wurtzite-structure ZnS with 4.17% of its cation sites occupied by Mg (σ = 0, single SQS configuration, Zn46Mg2S48) was studied in HSE06 (remark: not checked against measurements), where its static permittivity perpendicular to c (at fixed strain) equals 8.02, its static permittivity along c (at fixed strain) equals 8.54, its optical permittivity perpendicular to c equals 5.01 and its optical permittivity along c equals 5.10.
A Ga atom (bonded to 4 O at 1.83 to 1.94 Å) in amorphous In-Ga oxide (In:Ga = 2:1) (defect-free, quenched sample 7) was studied in HSE06 on r2SCAN geometries (remark: such values missed their lab check; a learned potential made the glass), where its quadrupole coupling C_Q of ⁷¹Ga equals 30.3 MHz.
Within r2SCAN+rVV10, the reaction P=O + HCl → P(Cl)-OH of one molecule with one P=O bond in P-doped amorphous SiO2 (PSG) with eight Si atoms for every P atom (simulation cell Si32P4O74) (at one 1.45 Å bond picked for a low transition state and for a low product, with the attacked P bonded to 4 O, and the double bond's O to 1 P, before the molecule comes) (remark: the glass is a bond-switching model) is found to have a Bader charge of the attacked P of 3.76 e and a Bader charge of the double bond's O of -1.44 e.
the gas-phase insertion pathway from RhH(CO)4 + SiHCl to Rh(SiH2Cl)(CO)4 was studied in r2SCAN-D4//ωB97X-D3(BJ) (remark: the same calculation in ωB97M-V missed its lab check on activation energies), where its activation enthalpy at 298 K (from separated reactants, singlet path) equals -53.5 kJ/mol.